Within r2SCAN+rVV10, a free-standing (001) film of 6 cation layers cut from θ (C2/m) Al2O3 (indexed on a 11.8 × 2.9 × 5.6 Å cell, 2×1 cell, with 3 HF taken up on each face per 34 Å² cell) (remark: not checked against measurements) is found to have an E_ads per HF on the clean slab (negative if exothermic) of -2.369 eV.

A surface Si atom (bonded to 3 N, and to C of the adsorbate; 0.2 Å below the adsorbate-free surface's top heavy atom) beside intact adsorbed AlMe2(OiPr) on β-Si3N4 (0001) surface without adsorbates (coverage 0.67 × 10¹⁴ cm⁻²) was studied in PBEsol ΔSCF on r2SCAN+rVV10 geometries (remark: its lab check passed, but had no case like this; the surface is metastable, as it has a lower form; at best metastable, as a reacted form is lower), where its Si 2p3/2 core ionization energy (relative to the vacuum level of the surface with no adsorbate, calibrated using one experimental peak) equals 106.40 eV and its EB(Si 2p3/2) − EB(substrate Si 2p3/2) equals -0.32 eV.

Within DD-RSH-CAM, tungsten substituting for antimony in stibnite Sb2S3 (No. 62) (Wyckoff position 4c, coordinated by 5 S at an average distance of 2.70 Å) (remark: a charge may not be stable; unreliable, as a larger cell changes the relaxation energy greatly) is found to have a Franck-Condon shift dFC for capture of an electron by a center of charge +2 of 0.28 eV and an average phonon energy for electron capture in charge state +2 of 32 meV.

A Cl atom (bonded to Mo) of intact adsorbed MoCl5 on distorted, bare (100) slab of cubic TaN (coverage 0.65 × 10¹⁴ cm⁻²) was studied in PBEsol ΔSCF on r2SCAN+rVV10 geometries (remark: its lab check passed, but had no case like this; the thin slab distorts; the surface is metastable, as it has a lower form; may be in another magnetic state; the slab is probably too thin, so it may be 0.4 eV off), where its Cl 2p3/2 core-level binding energy (CLBE, Fermi-level reference, aligned to one measured peak) equals 197.49 eV.